We ran r²SCAN+rVV10 on Mo4AlGeC2 (P-6m2) (-1.2% biaxial strain in the (10-10) plane) and found that its theoretical band gap is 0.00 eV.

When monoclinic GaAl6NAs6 (#8) (-1.2% uniaxial strain along [100]) is calculated with HSE06, the theoretical band gap is 1.11 eV.

We ran PBEsol on rhombohedral Ba2PtNiO6 (#166) (on the lattice of Sr2PtNiO6) and found that its theoretical band gap is 0.00 eV.

We ran MACE-MPA-0 (machine-learned potential) on rhombohedral MgLa2HfO6 (#148) (remark: without LO-TO splitting) and found that its ω_max(Γ) is 685 cm^-1.

We ran vdW-DF2 on trigonal HfVSe3Te (#156) and found that its formation energy from the elements is -0.89 eV/atom.

When Ba6NiAg (P-31c) is calculated with PET-OMat-S (machine-learned potential), the compression modulus is 11 GPa.

When trigonal Hf3GeSn2 (#156) is calculated with PBEsol, the volume is 27.1 Å³/atom.

We ran PBEsol+DMFT on cubic Fe3As (#221) and found that its theoretical band gap is 0.00 eV.